{"formula": "Rb₃CePu₂Te₆", "sg": "C2/m, #12", "xc": "r2SCAN+rVV10 shifted to the HSE06 gap", "index of refraction at 589 nm for light polarized perpendicular to the ab-plane": 2.25, "RI at 589 nm (vibration direction 30° from a)": 2.49, "principal refractive index at 589 nm (30° from b)": 2.51}
{"formula": "Ti₃NbPd₁₂", "sg": "P4/mmm, #123", "xc": "r2SCAN", "magnetization M [Bohr magnetons per atom]": 0.00}
{"formula": "DyCoC", "sg": "P42/mmc", "xc": "r2SCAN", "density of states at the Fermi energy [per eV per atom]": 0.24}
{"formula": "MnAl", "sg": "I4₁/amd, #141", "xc": "r2SCAN", "remark": "elastically unstable", "elastic modulus c11 [GPa]": 134, "elastic modulus c12 [GPa]": 147, "elastic modulus c13 [GPa]": 52.5, "elastic modulus c33 [GPa]": 232, "elastic modulus c44 [GPa]": 103, "elastic modulus c66 [GPa]": 150}
{"formula": "Zr₅Au₄Al", "sg": "P4/mmm, #123", "xc": "r2SCAN", "average Bader charge of Zr [e]": 1.26, "average Bader charge of Au [e]": -1.37, "average Bader charge of Al [e]": -0.83}
{"formula": "Ca2Mg5Si8O22F2", "sg": "C2/m", "xc": "r2SCAN", "energy offset between the first and second valence bands [eV]": 0.05}
{"formula": "SrVO(PO₄)", "sg": "C2/c, #15", "xc": "r2SCAN+U", "computed band-gap energy [eV]": 0.75}
{"formula": "La₃Ru₂In₂", "sg": "Pnma, #62", "xc": "r2SCAN", "average Bader charge of La [e]": 1.11, "average Bader charge of Ru [e]": -1.31, "average Bader charge of In [e]": -0.36}